Computed values

Compound  Symmetry  System  Theory  Remark  Result  observed
tetragonal rutile VO2  -  +1.2% uniaxial strain parallel to [110]  r²SCAN  -  net magnetic moment μ 0.33 Bohr magnetons per atom  -
Mn3Pt  Pm-3n  -  SCAN  not the ground state  net magnetic moment μ 2.99 Bohr magnetons per atom  -
SrCr2O5  P2_1/m  -  HSE  -  net magnetic moment μ 0.00 Bohr magnetons per atom  -
HfIrSb  P-42m  -  PET-OMat-S (machine-learned potential)  -  vt (polycrystal) 2.227 km/s; elastic Debye temperature θD 265.9 K  -
Ta2Au  C2/m  on the lattice of V2Au  HSE  -  computed band gap 0.00 eV  -
Hf2TaS4Se2  Cm  -  r²SCAN+D3(BJ)  -  electronic density of states near the Fermi level (within about 0.2 eV) 0.299 states/eV per atom  -
CoCrH6  R-3  -  GGA-PBEsol  -  reflectance R at λ = 589 nm 39.29 %; optical constant n at 589 nm 2.984; extinction coefficient at 589 nm 1.946; optical constant n at 193 nm 1.840; extinction coefficient at 193 nm 1.831  -
Cs2CrBr6  Fm-3m  -  optB88-vdW  -  electronic density of states near the Fermi level (within about 0.2 eV) 1.226 states/eV per atom; spin polarization near the Fermi level 60.84 %; largest single-site spin moment (m_max) 2.504 μ_B  -
MoCr4In  F-43m  -  optPBE-vdW  -  heat of formation 0.17 eV/atom  -
FeSbTe  P2_1/c  -  r²SCAN  -  hole conductivity effective mass (directional harmonic mean) 0.714 mₑ  -
CuHg2GaS4  I-42m  -  GGA-PBEsol  without LO-TO splitting  highest optical phonon frequency at Γ 326 cm⁻¹  -
LaRhGa4Si2  P4/mmm  -  HSE  -  computed band gap 0.00 eV  -
FeTaTe3  P2_1/m  spin-paired calculation  r²SCAN+D3(BJ)  -  electronic density of states near the Fermi level (within about 0.2 eV) 0.583 states/eV per atom  -
cinnabar-type HgSe  P3221  at 2 GPa  r²SCAN+D3(BJ)  -  unit-cell parameter a 4.208 Å; cell length c 9.706 Å; mass per unit volume 9.358 g/cm3; mean NN distance 2.538 Å; shortest bond length from Hg to its first coordination sphere 2.538 Å; largest Hg–ligand distance in the first coordination shell 2.538 Å  HgSe (zincblende, F-43m) at ambient pressure: density = 8.2 g/cm³ (300 K)
HfPdMn  I4mm  -  r²SCAN  not the ground state  compression modulus 130 GPa  -
TaNbCo4  P-3m1  P-3m1 order with 62% unlike pairs  r²SCAN  -  computed band gap 0.00 eV  -
Y2Mn2Ga2B  C2/m  +1% isotropic strain within the (100) plane  r²SCAN  -  volume per atom 16.9 Å³ per atom  -
ZnRhF6  P-3  -  r²SCAN  -  heat of formation -1.93 eV/atom  -
Mn3N  P-6m2  -  GGA-PBEsol  -  compression modulus 341 GPa  -
TaRuCoGa  F-43m  -2% isotropic strain within the (111) plane  HISS  -  electronic density of states near the Fermi level (within about 0.2 eV) 0.231 states/eV per atom; spin polarization near the Fermi level 99.93 %; largest single-site spin moment (m_max) 1.540 μ_B  -
SnWS2Se2  C2/m  -  r²SCAN  -  electronic density of states near the Fermi level (within about 0.2 eV) 0.366 states/eV per atom  -
GeH3Cl  Cmc2_1  -  rVV10  -  CBM effective mass 0.50 mₑ  -
C10H6F6N2O2  P-1  P = 4 GPa  rVV10  -  CBM effective mass 1.73 mₑ  -
Co5GaAs  P4/mmm  -  AM05+SOC  -  net magnetic moment μ 0.57 Bohr magnetons per atom  -